Simulation summary

At the DFT (PBEsol) level, hexagonal Pt6GeSi2 (space group P-62m) (-2% uniaxial deformation along [11-20]) shows a mean atomic volume of 14.7 Å³/atom. At the WC level, rhombohedral ordered In0.5Al0.5N (space group R-3m) shows a calculated smallest valence-to-conduction band gap at the same k-point of 2.273 eV. Experimentally, In0.5Al0.5N (alloy, wurtzite, P63mc) has an optical gap of 2.56 eV (film, sputtered on sapphire, degenerate n-type 10^20-10^21 cm-3, Burstein-Moss shifted). At the DFT (r2SCAN) level, monoclinic TaNbW2C4 (space group P2/m) (-0.5% equibiaxial strain in (100)) shows a mean atomic volume of 10.7 Å³/atom. At the PBE0@PBE level, trigonal BaSrCaMgSi2O8 (space group P3m1) (-1.5% uniaxial deformation along [0001]) shows a calculated smallest valence-to-conduction band gap at the same k-point of 7.293 eV.